DFT results

## cubic ordered RbMg<sub>0.5</sub>Cd<sub>0.5</sub>F<sub>3</sub> [No. 225], ε<sub>biax</sub> = -1% in the (001) plane
DFT (r2SCAN) results
E<sub>strained</sub> − E<sub>unstrained</sub>: 1.814 meV/atom
mean in-plane stress σ<sub>∥</sub> (positive = tensile): -1.585 GPa